| Crystal | Space group | Method | Result |
|---|---|---|---|
| Cs2K2B10O17 | C2/c, No. 15 | r2SCAN | mean Bader charge on cesium atoms 0.91 e; mean Bader charge on potassium atoms 0.88 e; mean Bader charge on boron atoms 2.43 e; mean Bader charge on oxygen atoms -1.64 e |
| C12H24S4 | P21, No. 4 | r²SCAN+rVV10 | V/N 9 A^3/atom |